optB88-vdW//rev-vdW-DF2 gives the surface reaction TiF4* + SiI3* → TiF3* + SiFI3* on an Si-terminated (021) slab of C49-TiSi2 (axes a < c < b) (remark: this method puts whole depositions too far uphill; the surface itself rearranges; an adsorbate has partly split) an energy change of the surface reaction, each species adsorbed on its own of 0.02 eV. r2SCAN+rVV10 predicts that Sr substituting for Sb in stibnite Sb$_{2}$S$_{3}$ [Pnma] (on the 4c site with 6 S neighbours at a mean 2.84 Å) has a d$_{NN}$(Sr–S) at q = +1 of 2.91 Å, a Δr(Sr) from the lattice site, q = +1 of 0.73 Å, a d$_{NN}$(Sr–S) at q = -1 of 2.98 Å and a Δr(Sr) from the lattice site, q = -1 of 0.51 Å.